Compound  Functional  log10 hole carrier concentration (cm-3)  Acceptor energy level [eV]  log₁₀ of the charge carried by compensating defects in e per cm³  Supersaturation Δμ [eV]
crystal of GaAs with zinc doping of 10^18.3 per cm³, thermally annealed at 550 °C following 720 °C growth at anion share 0.9 under hydrogen at 10^−1 bar  Ours   (r²SCAN)  18.30  0.0222  14.89  -0.832